Simulation summary

HSE06 on r²SCAN+rVV10 geometries run on antipolar orthorhombic (Pbca) HfO2 with Sr on 3.12% of the cation sites and Ta on 6.25% of the cation sites, stress-free, one quasi-random Hf29Ta2SrO64 cell (remark: not checked against measurements) finished: energy relative to the polar orthorhombic Pca2_1 phase = -13.4 meV per formula unit
ωB97X-D3(BJ) run on the gas-phase ligand exchange GeH4 + Al(C2H5)3 → GeH3CH2CH3 + AlH(C2H5)2 finished: new Ge–C bond length in the first product = 1.95 angstrom, Mayer bond order (MBO) of the newly formed Ge–C bond in the first product = 1.02, Hirshfeld charge of Ge in the first product = 0.27 e, Al-H distance (new bond, second product) = 1.60 angstrom, BO_Mayer(Al–H) of the new bond in product 2 = 0.95, Hirshfeld atomic charge of Al in the second reaction product = 0.54 e
rev-vdW-DF2 run on amorphous HfO₂ surface carrying 6.7 × 10¹⁴ OH/cm², band of the torsion of OH bonded to Hf (one mode per cell) at the reacting site before the step O-H* + MoO2Cl2 → O-MoO2Cl* + HCl, in-plane cell area of 1.2 nm² (remark: such values missed their lab check in r2SCAN+rVV10; one small patch, and a learned potential made the glass) finished: harmonic vibrational wavenumber ν̃ = 670 cm-1
r²SCAN+rVV10 run on β-Si₃N₄(0001) with 6.0 × 10¹⁴ NH₂/cm² and 6.0 × 10¹⁴ NH/cm², etch step (*N)2(*NH)SiH + HF(g) → (*N)2SiHF···*NH2 (HF adding across the Si-N back bond (to *NH)), simulation cell of 1.50 nm² (remark: not checked against measurements) finished: pre-reaction adsorption energy (negative = favorable) = -0.83 eV